First-principles data

According to DFT-r2SCAN, the vacancy-nitrogen pair (V_O–N_O) in rhombohedral LaAlO3 in #167 (at the global minimum of its migration energy profile) (remark: rough, as the host's stress is far from linear; a rival form or path lies close; not checked against measurements) has a defect relaxation volume in charge state +1 at EF = E_VBM of 1.6 Å3 and a relaxation volume of the defect with charge +1, electron chemical potential at the CBM of 0.6 Å3.

At the r2SCAN+rVV10 level, the reaction F(g) → F(surface) on initially clean TiN(100) after adsorption of 22.4 F atoms per nm² (surface unit cell of 0.71 nm²) (remark: not checked against measurements; a rebuilt layer, which a real surface needn't reach; the slab may be too thin) shows a mean energy of reaction for building up this coverage from zero of -4.88 eV.

According to DFT-r2SCAN, an O atom (bonded to 1 In, 1 Ga and 1 Zn; 3.70 Å from the defect) at interstitial H (charge +1; as a hydroxyl; nearest metals Ga at 2.2 Å, Zn at 2.3 Å, Zn at 2.4 Å, In at 3.1 Å and Ga at 3.1 Å) in amorphous InGaZnO4 of low density (4.75 g/cm³) (remark: not checked against measurements; a learned potential made the glass; includes a lasting rearrangement of the glass; without the cell's charged background, about 0.2 eV higher per unit of positive charge; with the core hole its sign may differ) has an initial-state O 1s core-level binding energy shift relative to the O average in the defect-free film of 0.18 eV and an initial-state contribution to the O 1s binding energy shift, referenced to the same atom with no defect present of -0.02 eV.

According to ωB97X-D3(BJ), gaseous OF2 (name: oxygen difluoride) has a mode 1 harmonic frequency (3 modes sorted low to high) of 510 cm⁻¹, a mode 2 harmonic frequency (3 modes sorted low to high) of 972 cm⁻¹ and a mode 3 harmonic frequency (3 modes sorted low to high) of 1072 cm⁻¹.